Calculated properties

B2GP-PLYP-D3(BJ)//ωB97X-D3(BJ) predicts that the gas-phase dissociative electron attachment e⁻ + CrCpF → CrF + Cp⁻ (remark: not checked against measurements) has a thermodynamic threshold (T = 0 K) of 1.45 eV.
PBE0-D3(BJ)//ωB97X-D3(BJ) gives the gas-phase dissociative electron attachment e⁻ + Y(NH2)(NEtMe)2 → Y(NEtMe)2 + NH2⁻ (remark: not checked against measurements) a thermodynamic threshold (T = 0 K) of 3.47 eV.
r²SCAN-D4//ωB97X-D3(BJ) gives the gas-phase dissociative ionization e⁻ + P(NMe2)3 → P(NMe2)2 + NMe2⁺ (rearranged) + 2 e⁻ (remark: not checked against measurements) a thermodynamic threshold (T = 0 K) of 8.59 eV.
B2GP-PLYP-D3(BJ)//ωB97X-D3(BJ) predicts that the gas-phase dissociative ionization e⁻ + Co(NH2)(iPr-amd) → Co(NH2) + iPr-amd⁺ (rearranged) + 2 e⁻ (iPr-amd: N,N'-diisopropylacetamidinato) (remark: not checked against measurements) has a thermodynamic threshold (T = 0 K) of 9.76 eV.
CCSD(T)//ωB97X-D3(BJ) gives the gas-phase ion-pair formation e⁻ + ZnCl(OAc) → Zn(OAc)⁺ + Cl⁻ + e⁻ (remark: not checked against measurements) a thermodynamic threshold (T = 0 K) of 8.91 eV.
PBE0-D3(BJ)//ωB97X-D3(BJ) gives the reaction Fe(CO)4(N2)(g) + e⁻ → Fe(CO)3(N2)⁻(g) + CO⁺(g) + e⁻ (remark: not checked against measurements; the double hybrid and the other functionals disagree) a thermodynamic threshold (T = 0 K) of 13.39 eV.
B2GP-PLYP-D3(BJ)//ωB97X-D3(BJ) predicts that the gas-phase dissociative electron attachment e⁻ + S(OtBu)2 → S(OtBu)⁻ + OtBu (remark: not checked against measurements) has a thermodynamic threshold (T = 0 K) of 1.21 eV.
r²SCAN-D4//ωB97X-D3(BJ) predicts that Mg(OH)(CH3C(NCH3)2) + e⁻ → Mg(OH) + [CH3C(NCH3)2]⁺ (rearranged) + 2 e⁻, gas phase (Me-amd: N,N'-dimethylacetamidinato) (remark: not checked against measurements) has a thermodynamic threshold (T = 0 K) of 12.33 eV.
ωB97M-V//ωB97X-D3(BJ) gives the gas-phase dissociative ionization e⁻ + Fe(CO)3(py) → Fe(CO)2(py) + CO⁺ + 2 e⁻ (py: pyridine) (remark: not checked against measurements; spin-contaminated) a thermodynamic threshold (T = 0 K) of 15.53 eV.
B2GP-PLYP-D3(BJ)//ωB97X-D3(BJ) gives the gas-phase dissociative electron attachment e⁻ + V(OH)(OEt)3 → V(OEt)3⁻ + OH (remark: not checked against measurements) a thermodynamic threshold (T = 0 K) of 3.42 eV.
ωB97M-V//ωB97X-D3(BJ) predicts that the gas-phase dissociative ionization e⁻ + Cu(hfac)2 → Cu(hfac) + hfac⁺ (rearranged) + 2 e⁻ (hfac: hexafluoroacetylacetonato) (remark: not checked against measurements) has a thermodynamic threshold (T = 0 K) of 13.14 eV.
ωB97M-V//ωB97X-D3(BJ) gives the gas-phase dissociative electron attachment e⁻ + Cu(thd)2 → Cu(thd)⁻ + thd (thd: 2,2,6,6-tetramethyl-3,5-heptanedionato) (remark: not checked against measurements) a thermodynamic threshold (T = 0 K) of 2.83 eV.